Simulation summary

O dangling bond (backed by one Si) with added F near the interface of SiO2 on the polar faces of 4H-SiC, 3.3 Å into the amorphous SiO2 from interface 1, the Si face, (0001), of 4H-SiC against SiO2 by HISS (remark: one site in one model; the site was built around H, so may be tight; a lower structure may be missing; the passivant doesn't stay bonded at the defect; the defect moves or rebonds away from this site; its depth differs with its charge; not checked against measurements) -> energy required to remove the F atom to a free neutral atom at fixed defect charge -1 4.71 eV, binding energy relative to an isolated F atom (positive if bound) with the Fermi level at the 4H-SiC valence band maximum 6.61 eV, binding energy with respect to free atomic fluorine for a mid-gap Fermi level in 4H-SiC (positive means favourable) 4.71 eV, binding energy relative to an isolated F atom with the Fermi level at the conduction band minimum of 4H-SiC (positive = bound) 4.89 eV
ordinary Si-Si bond with one extra F, near the interface of Si4O5N2 with Si(001), 0.1 Å into the amorphous Si4O5N2 from interface 2 by HISS (remark: one site in one model; a lower state of another sort isn't counted; not checked against measurements) -> F detachment energy to a free atom (electron chemical potential at the Si valence band top, positive if bound) 4.27 eV
N vacancy with added F near the interface of Si3N4 on the polar faces of GaN, 1.5 Å into the amorphous Si3N4 from interface 1, the Ga face, (0001), of GaN against Si3N4 by HSE06 (remark: one site in one model; the defect moves or rebonds away from this site; not checked against measurements) -> energy required to remove the F atom to a free neutral atom at fixed defect charge +1 4.17 eV, energy required to remove the F atom to a free neutral atom at fixed defect charge 0 5.74 eV, E_bind(F) (relative to the isolated atom, ε_F at the VBM of GaN, positive if exothermic) 6.24 eV, binding energy relative to an isolated F atom with the Fermi level at midgap of GaN (positive = bound) 4.77 eV, energy released on binding a free F atom with the Fermi level at the bottom of the GaN conduction band 4.56 eV
a regular Si-Si bond with added F near the interface of SiO2 on Si0.75Ge0.25(001) strained to Si, 1.6 Å into the Si0.75Ge0.25 from interface 1 by HSE06 (remark: one site in one model; its depth differs with its charge; not checked against measurements) -> energy required to remove the F atom to a free neutral atom at fixed defect charge 0 3.33 eV, energy released on binding a free F atom with the Fermi level at the bottom of the Si0.75Ge0.25 conduction band 3.91 eV